Simulation summary

We ran revPBE on the (100) face of As2B3Sb [Imm2] (6.9 Å thick film) and found that its electron affinity is 4.6 eV.

When an As substitutional on Si (As_{Si}) (site 3 of 4) in CoNi3Si8 [R-3m] (dopant: As, 12.5%) is calculated with DFT (PBEsol), the density of states within about 0.4 eV of the Fermi level is 0.315 states/eV per atom.

We ran HSE06@PBE on GaAl2P2As [P3m1] and found that its computed smallest direct gap is 2.393 eV.

When a neutral Ga vacancy (site 2 of 3) in Ga3AlAs2Sb2 [Pmm2] (32-atom cell, from the pure elements) is calculated with PBEsol+D3 (remark: doubtful: it includes the strain energy of another functional's geometry), the defect formation energy is 2.8 eV.

We ran DFT (PBEsol) on the (10-10) face of hcp Al (7.4 Å thick film) and found that its density of states within about 0.2 eV of the Fermi level is 0.420 states/eV per atom.

We ran DFT (r2SCAN) on Nb2CN [P4/mmm] and found that its density of states within about 0.4 eV of the Fermi level is 0.433 states/eV per atom.

Experimentally, O2Zr (phase not stated) has an electron affinity of 2.07 eV. We ran DFT (PBE) on the (100) face of ferroelectric orthorhombic O2Zr (5.3 Å thick film) and found that its electron affinity is 3.5 eV.

When the neutral Cl vacancy (V_{Cl}) in demicheleite-(Cl) (BiClS) [Pnma] (relative to the pure elements, supercell of 24 atoms) is calculated with PBE+D3(BJ), the defect formation energy is 2.8 eV.